## theta-Al<sub>2</sub>O<sub>3</sub>, Si-on-Al substitution neighboring an O vacancy (SiAl–VO), lowest formation energy configuration for each q
DD-r2SCAN results
remark: not checked against measurements
transition level ε(+/0) measured from the VBM: 6.74 eV
rate of change with pressure of E<sub>T</sub> − E<sub>V</sub> for the (+1/0) level: 3 meV/GPa
linear pressure coefficient of E<sub>CBM</sub> − ε(+1/0): 42 meV/GPa

## HfZrO<sub>4</sub> in Pc, no. 7, N-on-O substitution (NO), alloy with ordered site occupancies, energetically preferred defect structure taken separately for each charge
HSE06 results
remark: its two charges lie on unlike sites or axes; not checked against measurements
transition level ε(+/-) measured from the VBM: 1.88 eV
rate of change with pressure of E<sub>T</sub> − E<sub>V</sub> for the (+1/-1) level: -7 meV/GPa
linear pressure coefficient of E<sub>CBM</sub> − ε(+1/-1): 18 meV/GPa

## α-quartz SiO<sub>2</sub>, O vacancy (VO), μ<sub>tot</sub>(q = 0) = 0 μB, μ<sub>tot</sub>(q = -1) = 1 μB
r2SCAN results
remark: the same atoms are lower as another defect; one charge would lose its carrier to a band; this method missed its lab check
transition level ε(0/-) measured from the VBM: 6.78 eV
transition level ε(0/-) measured down from the CBM: -0.17 eV

## monoclinic HfO<sub>2</sub>, C-on-O substitution neighboring Cu in an interstitial position (C<sub>O</sub>–Cu<sub>i</sub>), lowest formation energy configuration for each q
DD-r2SCAN results
remark: not checked against measurements
transition level ε(0/-) measured from the VBM: 3.45 eV
rate of change with pressure of E<sub>T</sub> − E<sub>V</sub> for the (0/-1) level: 18 meV/GPa
linear pressure coefficient of E<sub>CBM</sub> − ε(0/-1): -10 meV/GPa

## β-Si3N4 in P63/m, Gd on Si's site
r2SCAN with HSE06 band edges results
remark: the host's gap may be too narrow; this method missed its lab check; 4f levels left out
transition level ε(0/-) measured from the VBM: 1.41 eV
transition level ε(0/-) measured down from the CBM: 4.36 eV

## wurtzite AlN in P6<sub>3</sub>mc, no. 186, Y-on-Al substitution neighboring H in an interstitial position (Y<sub>Al</sub>–H<sub>i</sub>), lowest formation energy configuration for each q
r2SCAN results
remark: not checked against measurements
transition level ε(+/-) measured from the VBM: 2.78 eV
rate of change with pressure of E<sub>T</sub> − E<sub>V</sub> for the (+1/-1) level: 6 meV/GPa
linear pressure coefficient of E<sub>CBM</sub> − ε(+1/-1): 36 meV/GPa

## diamond cubic Si in Fd-3m, Fe on Si's site, in its lowest form at each charge
DD-r2SCAN results
remark: the spin is unsure
transition level ε(0/-) measured from the VBM: 0.44 eV
rate of change with pressure of E<sub>T</sub> − E<sub>V</sub> for the (0/-1) level: 6 meV/GPa
linear pressure coefficient of E<sub>CBM</sub> − ε(0/-1): -23 meV/GPa

## alpha-Ge, substitutional Y (YGe), μ<sub>tot</sub>(q = +1) = 0 μB, μ<sub>tot</sub>(q = 0) = 1 μB
HSE06 results
remark: it has rearranged away from the named sites; one charge is never the lowest (negative U)
transition level ε(+/0) measured from the VBM: 0.05 eV
transition level ε(+/0) measured down from the CBM: 0.74 eV